Simulation summary

We ran r2SCAN+rVV10 on fluorite-type SrCl2 in Fm-3m and found that its elastic tensor component C33 is 77.4 GPa, its elastic tensor component C44 is 10.4 GPa and its elastic tensor component C66 is 10.4 GPa. Experiment gives it a C44 of 9.45 GPa (fluorite, single crystal, 300 K, ultrasonic).
We ran rev-vdW-DF2 on Ni in Fm-3m and found that its elastic tensor component C33 is 294 GPa, its elastic tensor component C44 is 135 GPa and its elastic tensor component C66 is 135 GPa. When it is measured, the C44 is 118 GPa (fcc, single crystal, 298 K).
We ran vdW-DF3-opt2 on cubic rubidium calcium fluoride and found that its elastic tensor component C33 is 118 GPa, its elastic tensor component C44 is 20.8 GPa and its elastic tensor component C66 is 20.8 GPa.
We ran revPBE+D3 on Be2SiO4 in R-3 and found that its elastic tensor component C33 is 384 GPa, its elastic tensor component C44 is 85.1 GPa and its elastic tensor component C66 is 88.7 GPa. Experimentally, Be2SiO4 (R-3) has a C33 of 391 GPa (phenacite, single crystal, 298 K) and a C44 of 91.4 GPa (phenacite, single crystal, 298 K).